Calculated properties

r2SCAN+rVV10 gives AuCrSnTe<sub>5</sub> in P2<sub>1</sub>/m a density of 7.03 g/cm^3, an energy above the convex hull of competing phases of 41 meV per atom, a cohesive energy of 3.16 eV atom⁻¹ and a density of states at the Fermi energy of 0.19 per eV per atom.
r2SCAN gives dicobalt nitride in Pnnm a maximum local magnetic moment of 1.10 Bohr magnetons, a magnetization of 0.00 T, a magnitude of the spin polarization at the Fermi level of 0.00 % and a ferromagnetic stabilization energy relative to the lowest competing magnetic order of -28.3 meV per magnetic atom.